PBE+D3(BJ) run on BiSb3Te6 [Cm, #8], sheet, 1 layer thick finished: cleavage energy = 0.46 J/m2